L10 NiFe (space group P4/mmm), -1.5% biaxial strain in the (001) plane; DFT (PBE); DOS near EF (about ±0.2 eV) 0.620 states/eV per atom; average vF 4.593 10⁵ m/s; spin polarization near the Fermi level -21.61 %; maximum local spin moment 2.465 Bohr magnetons; vs experimental value: unstrained Fe0.5Ni0.5 (alloy, Fm-3m): ordered moment = 2.6 μB (for Fe, neutron diffraction and magnetometry)
HfNbTiO6 (space group No. 156); DFT (PBEsol); DOS near EF (about ±0.2 eV) 0.417 states/eV per atom; spin polarization near the Fermi level 94.20 %; maximum local spin moment 0.495 Bohr magnetons
D022 niobium trialuminide (space group No. 139); DFT-LDA; DOS near EF (about ±0.2 eV) 0.131 states/eV per atom
κ-Co3AlC (space group No. 221); DFT (PBEsol) (remark: doubtful); DOS near EF (about ±0.2 eV) 0.508 states/eV per atom
PdAuSn8 (space group No. 21), -1.5% equibiaxial strain in (001); rSCAN; DOS near EF (about ±0.2 eV) 0.355 states/eV per atom
hexagonal close-packed rhodium, under 1.5 GPa; DFT (PBEsol); DOS near EF (about ±0.2 eV) 1.603 states/eV per atom; average vF 3.929 10⁵ m/s
Ge2Ga2Te5 (space group No. 164); DFT (r2SCAN); DOS near EF (about ±0.2 eV) 0.320 states/eV per atom
IrPt (space group No. 166), -1.5% equibiaxial strain in (10-10); DFT (PBEsol); DOS near EF (about ±0.2 eV) 1.234 states/eV per atom; average vF 5.132 10⁵ m/s; strain-induced change in total energy 11.46 meV atom⁻¹; mean in-plane stress σ∥ (positive = tensile) -8.657 GPa